Computed values

Task: estimate the r2SCAN+SOC result for Re2 Ta1 Ti1 [Pmmm].
Answer: density of states within about 0.2 eV of the Fermi level 0.471 states/eV per atom and mean Fermi velocity 5.812 10⁵ m/s

Q: What does r2SCAN+SOC give for Cu1 In2 Pt3 [P-3m1] (in the Pt3Ag2Cu lattice)?
A: The density of states within about 0.2 eV of the Fermi level is 0.508 states/eV per atom.

Q: What does r2SCAN+SOC give for Mg5 Y1 [P4/mmm]?
A: The density of states within about 0.2 eV of the Fermi level is 0.521 states/eV per atom.

Task: estimate the r2SCAN result for Cu2Co2PtNi [P4/mmm] (-1% biaxial strain in the (001) plane).
Answer: density of states within about 0.2 eV of the Fermi level 0.701 states/eV per atom, spin polarisation near the Fermi level -49.67 %, largest spin moment on one atom 2.037 μB, energy relative to the unstrained cell 1.875 meV/atom and mean in-plane stress, positive in tension -2.554 GPa

Task: estimate the LDA result for MoCu [P63/mmc].
Answer: density of states within about 0.2 eV of the Fermi level 1.161 states/eV per atom and mean Fermi velocity 2.685 10⁵ m/s

Task: estimate the OFR2 result for FeB2 (iron diboride) [P6/mmm] (in the MoB2 lattice).
Answer: density of states within about 0.2 eV of the Fermi level 0.499 states/eV per atom, mean Fermi velocity 3.552 10⁵ m/s, spin polarisation near the Fermi level -15.90 % and largest spin moment on one atom 2.900 μB

Task: estimate the LDA result for Rh2 Ti1 [P63/mmc].
Answer: density of states within about 0.2 eV of the Fermi level 0.569 states/eV per atom

Task: estimate the HSEsol+SOC result for As2 La2 O2 Pd1 Zn1 [P-4m2] (-0.8% uniaxial deformation along [100]).
Answer: density of states within about 0.2 eV of the Fermi level 0.320 states/eV per atom, energy relative to the unstrained cell 0.406 meV/atom and uniaxial stress, positive in tension -0.940 GPa